Within transition-state theory on HSE06-D3(BJ)//r2SCAN+rVV10, dicarbonyl(cyclopentadienyl)cobalt adsorbed on a full inhibitor layer of acetic acid (bound by AcOH + OH* → C2H3O2* + H2O; 3.4 per nm²), less one molecule per cell, on amorphous SiO2 film surface with an areal OH density of 4.1/nm² (in-plane cell area 1.45 nm²) (remark: not checked against measurements; one patch of a glass that a learned potential made; the slab has a lower form; with estimated vibrations) is found to have a Arrhenius activation energy of molecular desorption (250 °C) of 0.56 eV, a log10 of the rate constant of molecular desorption in s⁻¹ (150 °C) of 10.5, a log10 of the rate constant of molecular desorption in s⁻¹ (250 °C) of 11.8 and a log10 of the rate constant of molecular desorption in s⁻¹ (350 °C) of 12.6.

Within rev-vdW-DF2//r2SCAN+rVV10, the reaction Ru(EtCp)2 → C14H17Ru* + H* (by C-H scission; Ru(EtCp)2 = bis(ethylcyclopentadienyl)ruthenium) on bare Cu(110) (1.08 nm² cell) (remark: not checked against measurements) is found to have a reaction energy (from the separated reactants to the adsorbed products) of -0.87 eV.

The reaction Cl* + Hf(MeCp)2Me(OMe) → OMe* + Hf(MeCp)2MeCl (Hf(MeCp)2Me(OMe) = methoxo(methyl)bis(methylcyclopentadienyl)hafnium) on chlorinated monoclinic HfO2(-111), with 2.3 terminal Cl and 6.9 bridging Cl per nm² (1.31 nm² cell) was studied in r2SCAN+rVV10 (remark: this method missed its lab check on barriers; includes the strain of a crowded layer), where its activation barrier (from the adsorbed state) equals 1.93 eV and its transition-state energy (relative to the separated reactants) equals 1.18 eV.

Within transition-state theory on ωB97M-V//r2SCAN+rVV10, the reaction Ge-H* + SiCl4 → Ge-Cl* + SiHCl3 on dimerized Ge(100)-(2×1) surface saturated with one H atom per dimer atom (1.28 nm² surface unit cell, gas-phase pressure of 10 Pa) (remark: r2SCAN+rVV10 missed its lab check on sticking probabilities) is found to have a Arrhenius activation energy of the reaction from the adsorbed state (250 °C) of 1.68 eV, a log10 of the rate constant of the reaction from the adsorbed state in s⁻¹ (250 °C) of -4.1, a log10 of the reverse rate constant in s⁻¹ (250 °C) of -2.7 and a log10 of the reaction probability per collision (250 °C) of -16.5.

Mo(C6H6)2 adsorbed on amorphous TiO2 film surface with an areal OH density of 4.1/nm² (in-plane cell area 1.46 nm²) was studied in HSE06-D3(BJ)//r2SCAN+rVV10 (remark: not checked against measurements; a structure isn't fully relaxed; an electron probably moves on adsorption; one patch of a glass that a learned potential made; the adsorbed molecule is an ion), where its molecular adsorption energy (negative if bound) equals -1.27 eV.

Within optB88-vdW//r2SCAN+rVV10, the reaction WF6 → WF5* + F* at a full inhibitor layer of bis(dimethylamino)dimethylsilane (bound by SiMe2(NMe2)2 → SiC4H12N* + C2H6N*; 1.3 per nm²) on bare W(110) (1.48 nm² cell) (remark: not checked against measurements; the inhibitors move aside, over an unknown barrier; the top may be a constrained point on the way into the layer) is found to have a transition-state energy (relative to the separated reactants) of 0.22 eV and a shift of the transition-state energy by the inhibitor (inhibited less uninhibited surface, each at its best site) of 1.86 eV.

Within r2SCAN+rVV10, the reaction RuCp2 → C10H9Ru* + H* (by C-H scission; RuCp2 = bis(cyclopentadienyl)ruthenium) on (0001) surface of ruthenium with all fcc hollow sites occupied by hydrogen atoms (in-plane cell area 1.01 nm²) is found to have a C-H distance at the transition state (a bond that the reaction breaks) of 1.63 Å, a lower bound on the transition state's imaginary frequency of 681 cm-1 and a zero-point correction to the transition-state energy (relative to the separated reactants) of -0.18 eV.

MoCl5 adsorbed on a full inhibitor layer of benzenethiol (bound by PhSH → C6H5S* + ½ H2; 2.8 per nm²) on clean (100) surface of TiN (in-plane cell area 1.78 nm²) was studied in optB88-vdW//r2SCAN+rVV10 (remark: not checked against measurements), where its molecular adsorption energy (negative if bound) equals -2.78 eV.

Within HSE06-D3(BJ)//r2SCAN+rVV10, the reaction Si-H* + Mo(NtBu)2(NMe2)2 → Si-NMe2* + MoH(NtBu)2(NMe2) (Mo(NtBu)2(NMe2)2 = bis(tert-butylimido)bis(dimethylamido)molybdenum) on dimerized Si(100)-(2×1) surface saturated with one H atom per dimer atom (in-plane cell area 2.36 nm²) (remark: r2SCAN+rVV10 missed its lab check on barriers; a lower path may exist) is found to have an activation barrier (from the adsorbed state) of 0.84 eV and a transition-state energy (relative to the separated reactants) of 0.00 eV.

H2 adsorbed on amorphous Ta2O5 with 4.7 OH per nm², carrying the product of O-H* + Ru(acac)2(CO)2 → O-Ru(acac)(CO)2* + Hacac (1.27 nm² cell) was studied in transition-state theory on HSE06-D3(BJ)//r2SCAN+rVV10 (remark: not checked against measurements; one patch of a glass that a learned potential made; the precursor's own reaction is doubtful; the reference surface relaxed to a lower form; the slab has a lower form), where its Arrhenius activation energy of molecular desorption (250 °C) equals 0.02 eV, its log10 of the rate constant of molecular desorption in s⁻¹ (150 °C) equals 12.2, its log10 of the rate constant of molecular desorption in s⁻¹ (250 °C) equals 12.2, its log10 of the rate constant of molecular desorption in s⁻¹ (350 °C) equals 12.3 and its log10 of the rate constant of molecular desorption in s⁻¹ (450 °C) equals 12.2.

Within transition-state theory on r2SCAN+rVV10, the reaction Ru(tmm)(CO)3 → C7H5O3Ru* + H* (by C-H scission; Ru(tmm)(CO)3 = tricarbonyl(trimethylenemethane)ruthenium) at a full inhibitor layer of ethanol (bound by EtOH + OH* → C2H5O* + H2O; 5.7 per nm²) on wurtzite CoO(0001) with 5.7 bridging OH per nm² (a model of cobalt's native oxide) (1.40 nm² cell, gas at 10 Pa) (remark: not checked against measurements; an unconfirmed saddle; the inhibitors move aside, over an unknown barrier; with estimated vibrations) is found to have a Arrhenius activation energy of the reaction from the adsorbed state (250 °C) of 2.74 eV, a log10 of the prefactor of the reaction from the adsorbed state in s⁻¹ (250 °C) of 12.9, a log10 of the rate constant of the reaction from the adsorbed state in s⁻¹ (250 °C) of -13.4 and a log10 of the forward rate per site in s⁻¹, ignoring the reverse reaction (250 °C) of -24.4.

Within transition-state theory on HSE06-D3(BJ)//r2SCAN+rVV10, the reaction O-H* + Ru(EtCp)(dmpd) → O-Ru(dmpd)* + EtCpH (Ru(EtCp)(dmpd) = (2,4-dimethylpentadienyl)(ethylcyclopentadienyl)ruthenium) on native copper oxide modeled as Cu2O(100) with 5.6 bridging OH nm⁻² (1.43 nm² surface unit cell, gas-phase pressure of 10 Pa) (remark: r2SCAN+rVV10 missed its lab check on sticking probabilities; a higher saddle may lie on the way; crowded by its periodic images) is found to have a log10 of the rate constant of the reaction from the adsorbed state in s⁻¹ (250 °C) of -6.9.

The reaction Mo(PhEt)2 → Mo(PhEt)* + PhEt* (Mo(PhEt)2 = bis(ethylbenzene)molybdenum) on clean Co(0001) (1.47 nm² surface unit cell, gas-phase pressure of 10 Pa) was studied in transition-state theory on rev-vdW-DF2//r2SCAN+rVV10 (remark: this method missed its lab check on sticking probabilities; from a constrained structure, not a true saddle; with estimated vibrations), where its log10 of the reverse rate constant in s⁻¹ (250 °C) equals -0.4.

Within optB88-vdW//r2SCAN+rVV10, the reaction Ru(tmm)(CO)3 → RuC7H6O3* (in which its C bonds to the surface's O; Ru(tmm)(CO)3 = tricarbonyl(trimethylenemethane)ruthenium) on adsorbate-free amorphous Al2O3 (in-plane cell area 1.11 nm²) (remark: r2SCAN+rVV10 missed its lab check on barriers; one patch of a glass that a learned potential made) is found to have a transition-state energy (relative to the separated reactants) of -0.68 eV.

MoO2Cl2 adsorbed on a full inhibitor layer of (dimethylamino)dimethyl(3,3,3-trifluoropropyl)silane (bound by SiMe2(C2H4CF3)(NMe2) → SiC7H15NF3* + ½ H2; 2.0 per nm²), less one molecule per cell, on clean Mo(110) (1.54 nm² surface unit cell, gas-phase pressure of 10 Pa) was studied in transition-state theory on rev-vdW-DF2//r2SCAN+rVV10 (remark: not checked against measurements; with estimated vibrations), where its log10 of the equilibrium fractional coverage by the intact molecule, ignoring reactions (400 °C) equals 0.0.

The reaction O-H* + MoCl5 → O-MoCl4* + HCl at a full inhibitor layer of butanal (bound by butanal + H* → C4H9O*; 3.0 per nm²), less one molecule per cell, on hydroxylated m-ZrO2(-111), bridging OH coverage 4.5 nm⁻² (1.33 nm² surface unit cell, gas-phase pressure of 10 Pa) was studied in transition-state theory on rev-vdW-DF2//r2SCAN+rVV10 (remark: not checked against measurements; with estimated vibrations), where its log10 of the rate constant of the reaction from the adsorbed state in s⁻¹ (400 °C) equals 8.9.